DFT results

We ran r2SCAN meta-GGA on ScRhIr6 (space group Fm-3m) and found that its interband imaginary permittivity ε″ at 3 eV is 13 and its interband imaginary permittivity ε″ at 5 eV is 8.9.